Simulation summary

Crystal  Symmetry  Method  Result
KLiTe  P4/nmm  r²SCAN  maximum phonon frequency ω_max at the Gamma point (no NAC) 332 cm^-1; Raman efficiency of the most intense line between 700 and 1400 cm⁻¹ 0.0 10⁻⁹ per cm and steradian; differential Raman cross-section per unit volume summed over all non-LO lines between 700 and 1400 cm⁻¹ 0.0 10⁻⁹ per cm and steradian
Na12LiTl6  R-3  r2SCAN+rVV10, for the best-conducting or the mean polarisation  energy of the lowest-lying plasmon mode for the most conducting or the mean polarization 8.74 eV